{"formula": "a-InGaZnO₄ (cooling rate 270 K/ps)", "case": "O atom (bonded to 1 In, 1 Ga and 2 Zn; 2.79 Å from the defect) at interstitial H (charge -1; as H on metal; nearest metals Zn at 1.7 Å, Zn at 1.7 Å, Zn at 2.4 Å, Zn at 2.5 Å and Zn at 3.0 Å)", "xc": "LAK on r2SCAN geometries", "remark": "such values missed their lab check; a learned potential made the glass; usually not the lowest form at this charge", "C_Q (e²qQ/h) of ¹⁷O [MHz]": 1.93}